Calculated properties

ordered MgS0.6Se0.2Te0.2 in Imm2, strained +4.5% in shear between [100] and [010]; GGA-PBEsol; strain energy 1.698 meV per atom; τ 0.482 GPa